1. Mo(NH2)(CO)4* → Mo(NH)(CO)4* + H* on the Mo/N-terminated β-Mo2N(001) surface: optB88-vdW//rev-vdW-DF2 (remark: this method puts whole depositions too far uphill) energy of reaction with all species adsorbed separately 0.03 eV